First-principles data

* Ba3VS5 (space group Pnma): HSE06 calculated band gap 1.93 eV
* Sr₃Ag₉In₂ (space group Immm): r²SCAN absorption of a small sphere in water (400 to 700 nm) 28 μm²/μm³, absorption of a small sphere in water (700 to 1350 nm) 3.5 μm²/μm³